Simulation summary

transition-state theory on r²SCAN+rVV10 (no better than guessing on published processes) gives the initial uptake of bis(cyclopentadienyl)dihydridomolybdenum with no inhibitor on bare TiN(100) vs. amorphous Al2O3 (7.2 OH nm⁻²) (10 Pa precursor partial pressure) (remark: this method missed its lab check on sticking probabilities; first steps on ideal surfaces, not a film's selectivity; one patch of a glass that a learned potential made; the slab has a lower form; this approach missed its lab check on selectivity; uptake on TiN(100) may be too high) a log₁₀ of the uptake-rate ratio of TiN(100) to Al2O3 at 150 °C of 11.8, a log₁₀ of the uptake-rate ratio of TiN(100) to Al2O3 at 250 °C of 10.5 and a log₁₀ of the uptake-rate ratio of TiN(100) to Al2O3 at 350 °C of 9.5.